First-principles data

Crystal  Space group  Case  Functional  Remark  Result
Pd₆Y₂B  R-3m  -  GGA-PBEsol  -  density 9.67 g/cm3; E_hull (compound itself excluded from the hull) -65 meV per atom; N(E_F) 0.38 per eV per atom
Zr30In5BBi18  P-31m  (10-12) surface  r²SCAN  -  work function φ 3.88 eV
ordered Zr₀.₅Ti₀.₅Ge  Pmn2₁  -  r2SCAN+rVV10  -  bulk elastic modulus 137 GPa
RbNi14Cu7Zn5Te2  P4mm  -  r²SCAN  the magnetic order is undecided  net magnetic moment μ 0.16 Bohr magnetons per atom
AlCd₂AgO₄  I-4  -  r²SCAN  -  bulk elastic modulus 119 GPa
HfCl2  P63/mmc  -  r2SCAN+rVV10  -  enthalpy of formation -1.87 eV per atom
Ba2PbHf2O7  P4/nmm  -  HSE  -  calculated minimum direct energy gap 3.75 eV
Th₃Ga₃CsTe₃  C2/m  -  r2SCAN+rVV10  -  volume 33.0 A^3/atom
SnNb2S6  P-3m1  -  r2SCAN+rVV10  -  bulk elastic modulus 46 GPa
W₃HfMgO₁₂  P2₁3  -  HSE  -  calculated bandgap 5.71 eV
ErCsS₂  P6₃/mmc  -  DD-r2SCANH  4f levels left out  DD-r2SCANH minimum direct gap minus fundamental gap 0.76 eV
NdNi2Si2  I4/mmm  (103) surface  r²SCAN  -  ΔE_H* (r2SCAN) -0.51 eV; ΔE_N* (r2SCAN) -0.95 eV; r2SCAN adsorption energy of H relative to that of N 0.45 eV